DFT results

According to DFT-PBEsol, the (11-20) face of ordered Cd$_{0.5}$Hg$_{0.5}$S$_{0.75}$Se$_{0.25}$ in P3m1 (8.5 Å slab) (remark: doubtful: it includes the strain energy of another functional's geometry) has a surface energy of 0.32 J/m2.

At the DFT-r2SCAN level, the (110) face of body-centered cubic lithium (12.1 Å slab) shows a surface energy of 0.48 J/m2.